Calculated properties

Crystal, Symmetry, Functional, Relative energy vs. the R3c polymorph [meV atom⁻¹]
lunar caustic (AgNO3), P2_12_12, PBEsol+D3(BJ), 20.50